Simulation summary

Formula & System & Method & Remark & Stable charge state across the Si0.75Ge0.25 band gap [e] \\
\hline
SiO2 on Si0.75Ge0.25(001) coherently strained to Si & Si dangling bond (backed by two Si and one Ge, a centre of the Pb family) with P in place of the Si near the interface, depth in Si0.75Ge0.25 = 0.9 Å, relative to interface 1 & HSE06 & one site in one model; shallow levels aren't counted & 0.00 \\